Formula; Symmetry; Functional; Remark; Formation energy referenced to the I4/mmm phases of CeFe2P2 and CeCo2P2 [meV atom⁻¹]
CeFeCoP2; I-4m2; PBEsol+SOC; doubtful: the cell and its end members may not have kept one structure; 14.12
Ce2Fe3CoP4; C222, #21; PBEsol+SOC; doubtful: the cell and its end members may not have kept one structure; 7.133